CsYCdTe3 (Cmcm) by r²SCAN => atomic volume 38 Å3/atom